Calculated properties

crystal, system, theory, remark, result
porous organosilicate glass (SiCOH) with two methyl groups to three Si (modelled as Si27C18O45H54), "reaction Si-O + H2S → Si-SH + H-O of one molecule with one Si-O bond, at one 1.63 Å bond picked for a low product, with the attacked Si bonded to 3 O and 1 C, and the leaving O to 2 Si at an angle of 151° to the bond", r²SCAN+rVV10, the glass is a bond-switching model, zero-point energy correction to the pre-reaction complex energy (relative to the free gas and the empty glass) 0.05 eV; ΔZPE of reaction (vs. free molecule + bare glass) 0.12 eV
ZnSnO3 glass, "reaction Zn-O + H2O → Zn-OH + H-O of one molecule with one Zn-O bond, at one typical 2.06 Å bond of the attacked ZnO5 unit, leaving-group O attached to 2 Sn and 2 Zn, its other bonds at 104°, 109° and 110° to this one", r²SCAN+rVV10, a learned potential made the glass; other bonds change too; the energy may include a settling of the glass, zero-point energy correction to the pre-reaction complex energy (relative to the free gas and the empty glass) 0.08 eV; ΔZPE of reaction (vs. free molecule + bare glass) 0.13 eV
La2O3 glass, "reaction La-O + H2 → La-H + H-O of one molecule with one La-O bond, one typical site: 2.31 Å bond, attacked La with 5 O neighbors, leaving O with 4 La neighbors, angles to the bond 98°, 103° and 124°", r²SCAN+rVV10, a learned potential made the glass; other bonds change too, zero-point energy correction to the pre-reaction complex energy (relative to the free gas and the empty glass) 0.18 eV
amorphous SiOₓ with x = 1.75 (modelled as Si40O70), "reaction Si-Si + NH3 → Si-NH2 + H-Si of one molecule with one Si-Si bond, at one 2.37 Å bond picked for a low transition state, with the attacked Si bonded to 2 O and 2 Si, and the leaving Si to 3 O and 1 Si at angles of 103°, 112° and 117° to the bond", r²SCAN+rVV10, the glass is a bond-switching model, zero-point energy correction to the pre-reaction complex energy (relative to the free gas and the empty glass) 0.13 eV
"hydrogenated amorphous silicon, with 10% H (modelled as H12Si108)", "reaction Si-H + H2S → Si-SH + H2 of one molecule with one Si-H bond, at one 1.5 Å bond picked as typical, with the attacked Si bonded to 1 H and 3 Si, and the leaving H to 1 Si", r²SCAN+rVV10, a learned potential made the glass; other bonds change too; some cells of the glass have a lower form, zero-point energy correction to the pre-reaction complex energy (relative to the free gas and the empty glass) 0.07 eV
a-SiC:H with 42 at.% H (modeled as Si40C44H60), "reaction Si-C + HBr → Si-Br + H-C of one molecule with one Si-C bond, site: one bond selected for low TS energy, length: 1.9 Å, attacked Si neighbours: 4 C, leaving C neighbours: 4 Si, angles to the bond at C: 84°, 104°, 136°", r²SCAN+rVV10, the glass is a bond-switching model; the molecule is no longer intact at the start, zero-point energy correction to the pre-reaction complex energy (relative to the free gas and the empty glass) 0.08 eV
organosilicate glass (SiCOH) with one methyl group to each Si (modelled as Si22C22O33H66), "reaction Si-CH3 + CH3OH → Si-OCH3 + CH4 of one molecule with one Si-CH3 bond, at one 1.86 Å bond picked as typical, with the attacked Si bonded to 2 O and 2 C, and the leaving C to 3 H and 1 Si at angles of 110°, 111° and 112° to the bond", r²SCAN+rVV10, the glass is a bond-switching model, "zero-point energy correction to the pre-reaction complex energy (relative to the free gas and the empty glass) 0.06 eV; ZPE correction to the barrier measured from the separated reactants (free gas and empty glass) -0.06 eV; ZPE correction to the reaction energy (relative to the free gas and the empty glass, by-product removed to the gas phase) -0.02 eV"
LaAlO3 glass, "reaction La-O + CH3OH → La-OCH3 + H-O of one molecule with one La-O bond, one typical reaction site, bond length 2.33 Å, first shell of the attacked La: 7 O, of the leaving O: 1 Al and 2 La at 98° and 131° to the bond", r²SCAN+rVV10, a learned potential made the glass; other bonds change too; includes a lasting rearrangement of the glass, zero-point energy correction to the pre-reaction complex energy (relative to the free gas and the empty glass) 0.08 eV
Si28B6P4O75 model of BPSG with three B and two P for every 14 Si, "reaction B-O + CH3OH → B-OCH3 + H-O of one molecule with one B-O bond, for cleavage of an individual 1.37 Å B–O bond chosen for a low-lying transition state, target B bearing 3 O, departing O shared by 1 B and 1 Si, bridging angle 125°", r²SCAN+rVV10, the glass is a bond-switching model, zero-point energy correction to the pre-reaction complex energy (relative to the free gas and the empty glass) 0.08 eV; ZPE correction to the barrier measured from the separated reactants (free gas and empty glass) -0.05 eV; ΔZPE of reaction (vs. free molecule + bare glass) 0.06 eV
amorphous Si4O5N2, "reaction Si-O + HCl → Si-Cl + H-O of one molecule with one Si-O bond, at one 1.63 Å bond picked for a low transition state, with the attacked Si bonded to 3 O and 1 N, and the leaving O to 2 Si at an angle of 131° to the bond", r²SCAN+rVV10, a learned potential made the glass, zero-point energy correction to the pre-reaction complex energy (relative to the free gas and the empty glass) 0.05 eV
amorphous SiOCN containing 11 atomic percent hydrogen (modeled as Si40O40N18C10H14), "reaction Si-C + CH3OH → Si-OCH3 + H-C of one molecule with one Si-C bond, for a single site chosen for its low-energy transition state, bond length 1.91 Å, the Si under attack bound to 1 O and 3 C and the departing C to 4 Si, Si–C–Si angles to the bond 106°, 107° and 122°", r²SCAN+rVV10, the glass is a bond-switching model, zero-point energy correction to the pre-reaction complex energy (relative to the free gas and the empty glass) 0.05 eV; ZPE correction to the barrier measured from the separated reactants (free gas and empty glass) -0.07 eV; ΔZPE of reaction (vs. free molecule + bare glass) 0.09 eV
SrTiO3 glass, "reaction Sr-O + NH3 → Sr-NH2 + H-O of one molecule with one Sr-O bond, one reaction site selected for a low transition state, bond length 2.54 Å, 6 O on the attacked Sr, 1 Ti and 3 Sr on the leaving O, angles to that bond at O of 98°, 109° and 133°", r²SCAN+rVV10, a learned potential made the glass; other bonds change too, zero-point energy correction to the pre-reaction complex energy (relative to the free gas and the empty glass) 0.15 eV
amorphous SiOₓ with x = 1.5 (modelled as Si44O66), "reaction Si-O + H2 → Si-H + H-O of one molecule with one Si-O bond, at one 1.66 Å bond picked for a low transition state, with the attacked Si bonded to 3 O and 1 Si, and the leaving O to 2 Si at an angle of 121° to the bond", r²SCAN+rVV10, the glass is a bond-switching model, zero-point energy correction to the pre-reaction complex energy (relative to the free gas and the empty glass) 0.07 eV; ZPE correction to the barrier measured from the separated reactants (free gas and empty glass) 0.08 eV; ΔZPE of reaction (vs. free molecule + bare glass) 0.23 eV